A substitutional Mg impurity at the Ge site (MgGe) in orthorhombic CuGeO3 (1 in every 6 substituted) was studied in r2SCAN+rVV10 (remark: not the ground state), where its lattice constant a equals 8.117 Å, its lattice constant b equals 2.936 Å, its lattice constant c equals 4.787 Å, its mean distance from the doped site to its 4 nearest neighbours equals 1.934 Å and its change in volume per atom equals -2.053 %. Within r2SCAN+rVV10, Co2PtNi2 (I4/mmm) is found to have a density of states within about 0.2 eV of the Fermi level of 0.995 states/eV per atom, a spin polarisation near the Fermi level of -67.24 % and a largest spin moment on one atom of 1.991 μB. Within LAK, Pt2AgSe4 (P2/m) is found to have a computed widest gap near the Fermi level of 0.509 eV and a computed gap between filled and empty levels of 0.509 eV. Within MACE-MPA-0 (machine-learned potential), MgZnIn4O8 (R3m) is found to have an elastic constant C44 of 46.75 GPa and a Poisson's ratio (Hill average) of 0.324. Within GGA-PBEsol, a substitutional Sn impurity at the Si site (SnSi) in ZnIn6SiN8 (P-42m) (1 in every 4 substituted) is found to have a computed gap between filled and empty levels of 0.000 eV. Within DFT-LDA, a neutral C interstitial in Sc3Ga (Pm-3m) (32-atom cell) is found to have a density of states within about 0.4 eV of the Fermi level of 1.199 states/eV per atom. Sr3HfRu2O9 (P-3m1) was studied in SevenNet-0 (machine-learned potential), where its volume equals 13 Å³ per atom. A neutral Pd vacancy (site 2 of 2) in Nb12Pd3In (Pmmm) (32-atom cell, from the pure elements) was studied in r²SCAN, where its defect formation energy equals 3.9 eV. Neutral antisite Sc on the Al sublattice (ScAl) (6-fold site) in Sc3CoAl5 (Amm2) (36 atoms per supercell, pure elements as reference) was studied in r²SCAN, where its defect formation energy equals 0.9 eV. Mg2GePbP4 (I-4) was studied in GGA-PBEsol, where its elastic constant C44 equals 36.69 GPa, its Poisson's ratio (Hill average) equals 0.314, its longitudinal speed of sound in a polycrystal equals 4.935 km/s, its transverse speed of sound in a polycrystal equals 2.571 km/s and its elastic Debye temperature equals 296.8 K. A neutral Sb interstitial (Sb(i)) in In7As2Sb5 (P1) (42 atoms per supercell, pure elements as reference) was studied in GGA-PBEsol, where its defect formation energy equals 2.2 eV. ScCuHfS4 (Imma) was studied in r²SCAN, where its lattice constant a equals 7.346 Å, its lattice constant b equals 7.346 Å and its lattice constant c equals 10.39 Å.